DFT results

According to r2SCAN, orthorhombic TbCu₆Al₆ (space group Immm) has a volume of 14.3 Å³/atom.